Computed values

We ran HSE06 on rutile GeO₂ [P4₂/mnm] and found that its Ge–O interatomic distance (4 closest O neighbours) is 1.88 Å, its Ge–O bond-stretching stiffness for each of the 4 O atoms closest to Ge is 8.5 eV/Å², its d(Ge–O) for the 5th–6th nearest O atoms is 1.91 Å and its radial spring constant between germanium and the 5th to 6th closest oxygen atoms is 5.4 eV/Å².

We ran PBEsol on the Ge_Mg defect in rock-salt MgO (neutral) and found that its Ge–O interatomic distance (6 closest O neighbours) is 2.22 Å and its Ge–O bond-stretching stiffness for each of the 6 O atoms closest to Ge is 1.3 eV/Å².